DFT results

GaSc3O6 (R-3, rhombohedral), temperature: 300, mass of: Ga, mass: 45.0; Boltzmann equation in the hybrid HSE06, with Ga's mass set to 45; coherence fraction κ_C/κ_L at 300 K (HSE06 phonon BTE, one element's mass changed): 6.53 %; four-phonon scattering fraction for heat-carrying phonons at 300 K (BTE, HSE06, one element's mass changed): 2.5 %; Λ_50% of κ_L accumulation (300 K, BTE, HSE06, one element's mass changed): 53.3 nm; a-axis lattice thermal conductivity at 300 K (BTE, HSE06, atomic mass of one element modified): 14.19 W m-1 K-1; HSE06 phonon thermal conductivity in the b direction at 300 K from Boltzmann transport theory with one element's mass artificially altered: 14.19 W m-1 K-1; lattice thermal conductivity along the c axis at 300 K (BTE, HSE06) with the atomic mass of one element altered: 12.91 W m-1 K-1
W2AgTmO8 (C2/m, monoclinic), temperature: 300, mass of: Ag, mass: 7.0; Boltzmann equation in the hybrid HSE06, with Ag's mass set to 7; coherence fraction κ_C/κ_L at 300 K (HSE06 phonon BTE, one element's mass changed): 22.58 %; four-phonon scattering fraction for heat-carrying phonons at 300 K (BTE, HSE06, one element's mass changed): 13.9 %; Λ_50% of κ_L accumulation (300 K, BTE, HSE06, one element's mass changed): 12.2 nm; a-axis lattice thermal conductivity at 300 K (BTE, HSE06, atomic mass of one element modified): 2.06 W m-1 K-1; HSE06 phonon thermal conductivity in the b direction at 300 K from Boltzmann transport theory with one element's mass artificially altered: 1.55 W m-1 K-1; lattice thermal conductivity along the c axis at 300 K (BTE, HSE06) with the atomic mass of one element altered: 1.79 W m-1 K-1
MgZn4Te5 (I-4), temperature: 300, mass of: Mg, mass: 65.4; Boltzmann equation in the hybrid HSE06, with Mg's mass set to 65.4; coherence fraction κ_C/κ_L at 300 K (HSE06 phonon BTE, one element's mass changed): 1.10 %; four-phonon scattering fraction for heat-carrying phonons at 300 K (BTE, HSE06, one element's mass changed): 16.6 %; Λ_50% of κ_L accumulation (300 K, BTE, HSE06, one element's mass changed): 356.3 nm; a-axis lattice thermal conductivity at 300 K (BTE, HSE06, atomic mass of one element modified): 12.86 W m-1 K-1; HSE06 phonon thermal conductivity in the b direction at 300 K from Boltzmann transport theory with one element's mass artificially altered: 12.86 W m-1 K-1; lattice thermal conductivity along the c axis at 300 K (BTE, HSE06) with the atomic mass of one element altered: 12.44 W m-1 K-1
CdBeGe2P4 (I-4, tetragonal), temperature: 300, mass of: Be, mass: 112.4; Boltzmann equation in the hybrid HSE06, with Be's mass set to 112.4; coherence fraction κ_C/κ_L at 300 K (HSE06 phonon BTE, one element's mass changed): 0.28 %; four-phonon scattering fraction for heat-carrying phonons at 300 K (BTE, HSE06, one element's mass changed): 7.2 %; Λ_50% of κ_L accumulation (300 K, BTE, HSE06, one element's mass changed): 279.0 nm; a-axis lattice thermal conductivity at 300 K (BTE, HSE06, atomic mass of one element modified): 21.35 W m-1 K-1; HSE06 phonon thermal conductivity in the b direction at 300 K from Boltzmann transport theory with one element's mass artificially altered: 21.35 W m-1 K-1; lattice thermal conductivity along the c axis at 300 K (BTE, HSE06) with the atomic mass of one element altered: 19.97 W m-1 K-1
GaAlAsP (R3m), temperature: 300, grain: 20, mass of: P, mass: 74.9; Boltzmann equation in the hybrid HSE06, with P's mass set to 74.9; coherence fraction κ_C/κ_L at 300 K (HSE06 phonon BTE, one element's mass changed): 0.14 %; four-phonon scattering fraction for heat-carrying phonons at 300 K (BTE, HSE06, one element's mass changed): 10.0 %; Λ_50% of κ_L accumulation (300 K, BTE, HSE06, one element's mass changed): 184.9 nm; a-axis lattice thermal conductivity at 300 K (BTE, HSE06, atomic mass of one element modified): 49.13 W m-1 K-1; HSE06 phonon thermal conductivity in the b direction at 300 K from Boltzmann transport theory with one element's mass artificially altered: 49.13 W m-1 K-1; lattice thermal conductivity along the c axis at 300 K (BTE, HSE06) with the atomic mass of one element altered: 43.40 W m-1 K-1
K2HgSiTe4 (I-42m), temperature: 300, mass of: Si, mass: 73.0; Boltzmann equation in the hybrid HSE06, with Si's mass set to 73; coherence fraction κ_C/κ_L at 300 K (HSE06 phonon BTE, one element's mass changed): 18.04 %; four-phonon scattering fraction for heat-carrying phonons at 300 K (BTE, HSE06, one element's mass changed): 21.9 %; Λ_50% of κ_L accumulation (300 K, BTE, HSE06, one element's mass changed): 8.4 nm; a-axis lattice thermal conductivity at 300 K (BTE, HSE06, atomic mass of one element modified): 0.34 W m-1 K-1; HSE06 phonon thermal conductivity in the b direction at 300 K from Boltzmann transport theory with one element's mass artificially altered: 0.34 W m-1 K-1; lattice thermal conductivity along the c axis at 300 K (BTE, HSE06) with the atomic mass of one element altered: 0.96 W m-1 K-1
Sr2Ta2O7 (Fd-3m), temperature: 300, mass of: Sr, mass: 40.1; Boltzmann equation in the hybrid HSE06, with Sr's mass set to 40.1; coherence fraction κ_C/κ_L at 300 K (HSE06 phonon BTE, one element's mass changed): 14.66 %; four-phonon scattering fraction for heat-carrying phonons at 300 K (BTE, HSE06, one element's mass changed): 16.0 %; Λ_50% of κ_L accumulation (300 K, BTE, HSE06, one element's mass changed): 11.0 nm; a-axis lattice thermal conductivity at 300 K (BTE, HSE06, atomic mass of one element modified): 4.64 W m-1 K-1; HSE06 phonon thermal conductivity in the b direction at 300 K from Boltzmann transport theory with one element's mass artificially altered: 4.64 W m-1 K-1; lattice thermal conductivity along the c axis at 300 K (BTE, HSE06) with the atomic mass of one element altered: 4.64 W m-1 K-1
PtGeTe (P2_13, cubic), temperature: 300, mass of: Ge, mass: 118.7; Boltzmann equation in the hybrid HSE06, with Ge's mass set to 118.7; coherence fraction κ_C/κ_L at 300 K (HSE06 phonon BTE, one element's mass changed): 0.52 %; four-phonon scattering fraction for heat-carrying phonons at 300 K (BTE, HSE06, one element's mass changed): 3.6 %; Λ_50% of κ_L accumulation (300 K, BTE, HSE06, one element's mass changed): 123.5 nm; a-axis lattice thermal conductivity at 300 K (BTE, HSE06, atomic mass of one element modified): 15.53 W m-1 K-1; HSE06 phonon thermal conductivity in the b direction at 300 K from Boltzmann transport theory with one element's mass artificially altered: 15.53 W m-1 K-1; lattice thermal conductivity along the c axis at 300 K (BTE, HSE06) with the atomic mass of one element altered: 15.53 W m-1 K-1
sulvanite-type Cu3VTe4 (P-43m), temperature: 300, mass of: V, mass: 181.0; Boltzmann equation in the hybrid HSE06, with V's mass set to 181; coherence fraction κ_C/κ_L at 300 K (HSE06 phonon BTE, one element's mass changed): 1.21 %; four-phonon scattering fraction for heat-carrying phonons at 300 K (BTE, HSE06, one element's mass changed): 10.5 %; Λ_50% of κ_L accumulation (300 K, BTE, HSE06, one element's mass changed): 85.8 nm; a-axis lattice thermal conductivity at 300 K (BTE, HSE06, atomic mass of one element modified): 4.46 W m-1 K-1; HSE06 phonon thermal conductivity in the b direction at 300 K from Boltzmann transport theory with one element's mass artificially altered: 4.46 W m-1 K-1; lattice thermal conductivity along the c axis at 300 K (BTE, HSE06) with the atomic mass of one element altered: 4.46 W m-1 K-1
Mg5SeS4 (I4/mmm), temperature: 300, mass of: Se, mass: 32.1; Boltzmann equation in the hybrid HSE06, with Se's mass set to 32.1; coherence fraction κ_C/κ_L at 300 K (HSE06 phonon BTE, one element's mass changed): 8.88 %; four-phonon scattering fraction for heat-carrying phonons at 300 K (BTE, HSE06, one element's mass changed): 17.9 %; Λ_50% of κ_L accumulation (300 K, BTE, HSE06, one element's mass changed): 26.5 nm; a-axis lattice thermal conductivity at 300 K (BTE, HSE06, atomic mass of one element modified): 8.98 W m-1 K-1; HSE06 phonon thermal conductivity in the b direction at 300 K from Boltzmann transport theory with one element's mass artificially altered: 8.98 W m-1 K-1; lattice thermal conductivity along the c axis at 300 K (BTE, HSE06) with the atomic mass of one element altered: 7.38 W m-1 K-1
perovskite ScNdO3, temperature: 300, grain: 20, mass of: Sc, mass: 69.7; Boltzmann equation in the hybrid HSE06, with Sc's mass set to 69.7; coherence fraction κ_C/κ_L at 300 K (HSE06 phonon BTE, one element's mass changed): 8.45 %; four-phonon scattering fraction for heat-carrying phonons at 300 K (BTE, HSE06, one element's mass changed): 10.9 %; Λ_50% of κ_L accumulation (300 K, BTE, HSE06, one element's mass changed): 65.6 nm; a-axis lattice thermal conductivity at 300 K (BTE, HSE06, atomic mass of one element modified): 4.56 W m-1 K-1; HSE06 phonon thermal conductivity in the b direction at 300 K from Boltzmann transport theory with one element's mass artificially altered: 4.74 W m-1 K-1; lattice thermal conductivity along the c axis at 300 K (BTE, HSE06) with the atomic mass of one element altered: 5.24 W m-1 K-1
TaInMg2O6 (R3, rhombohedral), temperature: 300, mass of: Mg, mass: 137.3; Boltzmann equation in the hybrid HSE06, with Mg's mass set to 137.3; coherence fraction κ_C/κ_L at 300 K (HSE06 phonon BTE, one element's mass changed): 4.52 %; four-phonon scattering fraction for heat-carrying phonons at 300 K (BTE, HSE06, one element's mass changed): 5.8 %; Λ_50% of κ_L accumulation (300 K, BTE, HSE06, one element's mass changed): 77.6 nm; a-axis lattice thermal conductivity at 300 K (BTE, HSE06, atomic mass of one element modified): 7.48 W m-1 K-1; HSE06 phonon thermal conductivity in the b direction at 300 K from Boltzmann transport theory with one element's mass artificially altered: 7.48 W m-1 K-1; lattice thermal conductivity along the c axis at 300 K (BTE, HSE06) with the atomic mass of one element altered: 8.16 W m-1 K-1